With HSE06, we obtain for rhombohedral NaSc2BiO6 [R3, No. 146] a calculated band gap of 3.4 eV.

With PET-MAD-S 1.6 (machine-learned potential), we obtain for orthorhombic Zr6AlCrO2 [Amm2, No. 38] (at 2 GPa) a cell volume per atom of 17 A^3/atom.

Calculations on L12 Fe3Ga (-0.75% uniaxial strain along [111]) with PBEsol yield a net spin moment of 1.7 μB/atom.

Calculations on trigonal Ni3Pd6Sn2Bi [P3m1, No. 156] with HSE06 yield a cell volume per atom of 15 A^3/atom.

Calculations on hexagonal titanium(II) sulfide [P-6m2, No. 187] (at 8 GPa) with LDA yield a density of states within about 0.2 eV of the Fermi energy of 0.172 states/eV per atom and a Fermi-surface average of v_F of 2.302 10⁵ m/s.

With TASK, we obtain for SnS2 [R-3m] (at 1 GPa) (remark: doubtful) a hole conductivity effective mass (directional harmonic mean) of 0.660 m₀.

Calculations on C6H12Se2 [P-1] (at 1 GPa) with r2SCAN+D3(BJ)-ATM yield a calculated band gap of 1.9 eV.

With r2SCAN+D3(BJ), we obtain for trigonal ReMo3S7Se [P3m1, No. 156] a bulk modulus K of 51 GPa.